{"compound": "orthorhombic MoPt2", "space_group": "#71", "system": "(110) surface plane, 13.5 Å slab", "method": "EAM (force field)", "E_surf [J m-2]": 2.05}
{"compound": "Sc5PdGa4", "space_group": "P4/mmm", "system": "(110) surface, 4.7 Å film", "method": "PBEsol", "work function φ [eV]": 3.65}
{"compound": "cubic V15Rh", "space_group": "#221", "system": "neutral Rh_{V} (site 2 of 4), supercell size: 32 atoms", "method": "r2SCAN", "mean radial displacement of the defect's first coordination shell (positive outward) [Å]": 0.020, "max. displacement of host atoms [Å]": 0.020}
{"compound": "MgZn2Al3Sb3Te3", "space_group": "Cm", "method": "SCAN+rVV10", "formation energy per atom [eV per atom]": -0.38}
{"compound": "monoclinic HgGeSe", "space_group": "#11", "system": "(010) surface plane, 5.9 Å slab", "method": "HISS+SOC", "IP [eV]": 5.00}
{"compound": "Lu4Zr3TiO14", "space_group": "R-3m", "method": "PBEsol", "formation energy per atom [eV per atom]": -3.45}
{"compound": "K2YScTe4", "space_group": "P2/m", "system": "neutral Y vacancy, 32-atom cell, from the pure elements", "method": "MACE-MPA-0+D3(BJ) (machine-learned potential)", "formation energy [eV]": 5.86}
{"compound": "cubic ZnIn2", "space_group": "#225", "system": "Sn_{In}, sublattice concentration 1/16", "method": "PBEsol", "remark": "doubtful", "average DOS within approximately ±0.4 eV of the Fermi level [states/eV per atom]": 0.319}